methylated a-SiO2 (SiOCH model) with 2.8 Si-CH3 and 1.4 OH per nm², reaction C-H* + RuO4 → C-(RuO4·H)* at a full inhibitor layer of 1,3-dimethylimidazol-2-ylidene (bound by IMe + H* → C5H9N2*; 0.7 per nm²), supercell area of 1.45 nm² by r2SCAN+rVV10 (remark: an unconfirmed saddle; one patch of a glass that a learned potential made; the slab may have a lower form) → transition-state H–O distance (reacting atoms) 1.15 Å, transition-state O–C distance (reacting atoms) 2.20 Å, transition-state C–H distance (reacting atoms) 1.44 Å
native copper oxide modeled as Cu2O(100) with 5.6 bridging OH nm⁻², reaction Ru(EtCp)2 → C14H17Ru* + H* (by C-H scission, and then H2O leaves to the gas; Ru(EtCp)2 = bis(ethylcyclopentadienyl)ruthenium) at a full inhibitor layer of (dimethylamino)trimethylsilane (bound by SiMe3(NMe2) + H* → SiC3H9* + C2H7N; 2.8 per nm²), supercell area of 1.43 nm² by r2SCAN+rVV10 (remark: a surface atom is drawn up, over an unknown barrier; an unconfirmed saddle) → transition-state H–O distance (reacting atoms) 1.46 Å, transition-state C–Cu distance (reacting atoms) 1.96 Å, transition-state C–H distance (reacting atoms) 1.30 Å, transition-state O–Cu distance (reacting atoms) 2.52 Å
Cu(111) (clean surface), reaction [C4H8S]H* + RuO4 → [C4H8S]ORuO2(OH)* at a full inhibitor layer of butanethiol (bound by BuSH → C4H9S* + ½ H2; 6.1 per nm²), supercell area of 1.48 nm² by r2SCAN+rVV10 (remark: an unconfirmed saddle) → transition-state H–O distance (reacting atoms) 1.10 Å, transition-state C–O distance (reacting atoms) 2.26 Å, transition-state C–H distance (reacting atoms) 1.49 Å
amorphous Si3N4 with 4.3 NH2 and 4.3 NH per nm², reaction [C6H3N3]H* + RuO4 → [C6H3N3]ORuO2(OH)* at a full inhibitor layer of benzotriazole (bound by benzotriazole + NH2* → C6H4N3* + NH3; 3.4 per nm²), 1.16 nm² cell by r2SCAN+rVV10 (remark: one patch of a glass that a learned potential made; the slab has a lower form) → transition-state H–O distance (reacting atoms) 1.56 Å, transition-state C–O distance (reacting atoms) 1.68 Å, transition-state C–H distance (reacting atoms) 1.17 Å